Computed values

rhenium gallium silicide (ReGaSi) [P4/nmm, #129], Ga-site Al (AlGa), 1/16 substitution
functional: r2SCAN
lattice constant a: 3.188 Å
lattice constant c: 8.025 Å
mean distance from the doped site to its 14 nearest neighbours: 2.823 Å
change in volume per atom: -0.073 %

iron cobalt silicide (Fe₈Co₂Si) [C2/m, #12], (001)-oriented surface, 11.9 Å thick film
functional: PBEsol
density of states within about 0.2 eV of the Fermi level: 0.934 states/eV per atom
spin polarisation near the Fermi level: -22.12 %
largest spin moment on one atom: 2.804 μB

scheelite-type GdVO₄
functional: PBEsol+SOC
largest spin moment on one atom: 6.744 μB
largest orbital moment on one atom, in size: 0.014 μB

strontium rhodium arsenide (SrRh₂As₂) [I4/mmm, #139], (101)-oriented surface, 15.2 Å thick film
functional: r2SCAN
work function: 4.23 eV

Hg3Zn2Te5 [R3m], (11-20) surface, 4.5 Å film
functional: HISS
ionization energy: 5.86 eV

Ba2CaSnTe4 [P2/m], neutral Sn vacancy, 32-atom cell, from the pure elements
functional: HSE06
remark: doubtful: it includes the strain energy of another functional's geometry
defect formation energy: 2.59 eV

cubic Mg₃N₂, Mg-site Mn (MnMg), 1/24 substitution
functional: LDA
remark: doubtful: it includes the strain energy of another functional's geometry
substitution energy: 2.37 eV

Zr₂NbIn intermetallic [P4/mmm, #123], (110)-oriented surface, 9.9 Å thick film
functional: PBEsol
computed band gap: 0.00 eV

Ge1 Si1 [P2₁/m, #11], neutral Si vacancy defect (VSi) (next to 2 Ge and 2 Si), cell size N_atoms = 48
functional: HSE06
computed widest gap near the Fermi level: 0.248 eV
computed gap between filled and empty levels: 0.000 eV
experiment: Si0.5Ge0.5 (alloy, amorphous): optical gap 1.43 eV (film, hydrogenated a-Si,Ge:H, about 50 at.% Ge, magnetron sputtered, Tauc plot)

Hf₅Fe₄Al intermetallic [P4/mmm, #123]
functional: r2SCAN
density of states within about 0.2 eV of the Fermi level: 0.535 states/eV per atom
largest spin moment on one atom: 1.305 μB

In5As2Sb3 [C2/m], neutral O interstitial, 30-atom cell, from the pure elements
functional: r2SCAN
defect formation energy: -1.79 eV

Y₂AuZn₇ intermetallic [C222, #21], Zn-site In (InZn) (site 2 of 5), 1/21 substitution
functional: r2SCAN
remark: doubtful: the k-mesh, or the interpolation on it, may be too coarse
lattice constant a: 5.774 Å
lattice constant b: 5.789 Å
lattice constant c: 10.93 Å
mean distance from the doped site to its 8 nearest neighbours: 2.773 Å

zinc lead silicide (ZnPbSi) [F4̄3m, #216]
functional: r2SCAN
volume: 23.6 Å³/atom

Sc₃RhAl₃Sn₂ intermetallic, (101̄0)-oriented film, thickness: approx. 12 Å, indexing: ordered cell, substitution: Er for outermost Sc
functional: PBEsol
work function: 3.20 eV

cobalt nickel arsenide (CoNiAs) [P6̄2m, #189], (101̄0)-oriented surface, 10.4 Å thick film
functional: SG4
remark: doubtful: it includes the strain energy of another functional's geometry
surface energy: 1.75 J/m2

titanite-type CaGe2O5 [C2/c], Co substituting for Ge (6-fold site), 1 in 8
functional: BEEF-vdW
net spin moment of the cell: 0.999 μB
largest spin moment on one atom: 0.588 μB